At the DFT (r2SCAN) level, Mg4Ag3In (P4/mmm) shows a D(EF) of 0.27 per eV per atom.

According to DFT (r2SCAN), SrMg₈Al₄ (I4/mmm) has a D(EF) of 0.40 per eV per atom.

At the DFT (r2SCAN) level, Y₂Mg₃Ni₂ (C2/m) shows a D(EF) of 0.61 per eV per atom.

According to DFT (r2SCAN), Ca₃NiP₄ (Immm) has a D(EF) of 0.23 per eV per atom.

According to DFT (r2SCAN), La₂Y₃Co (P-1) has a D(EF) of 0.92 per eV per atom.

At the DFT (r2SCAN) level, Mg₃ZnIn₁₂ (P4/mmm) shows a D(EF) of 0.35 per eV per atom.

According to DFT (r2SCAN), Ti₂VNi₁₂Al (P-6m2) has a D(EF) of 0.18 per eV per atom.

At the DFT (r2SCAN) level, Sc₃VO (P4/mmm) shows a D(EF) of 0.50 per eV per atom.

According to DFT (r2SCAN), Pt₇Ag₅ (Pmm2) has a D(EF) of 0.71 per eV per atom.

At the DFT (r2SCAN) level, Y₂Pd₆Si (R-3m) shows a D(EF) of 0.31 per eV per atom.

According to DFT (r2SCAN), SrMg₃Ga (P2₁/m) has a D(EF) of 0.47 per eV per atom.

According to DFT (r2SCAN), Ti₄InGeC₂ (P-6m2) has a D(EF) of 0.38 per eV per atom.

According to DFT (r2SCAN), La₂Rh₃ (Cmce) has a D(EF) of 0.90 per eV per atom.

According to DFT (r2SCAN), Y₃Pd₃Ga (C2/m) has a D(EF) of 0.66 per eV per atom.

At the DFT (r2SCAN) level, Zr₆Ti₁₂O (R-3m) shows a D(EF) of 0.88 per eV per atom.

According to r²SCAN+rVV10, Sr₂Au₂Sb (C2/m) has a D(EF) of 0.35 per eV per atom.